{"formula": "trigonal Mg3P2", "sg": "P-3m1", "xc": "AM05", "directional harmonic mean hole mass ⟨1/mh*⟩⁻¹ [m_e]": 0.292}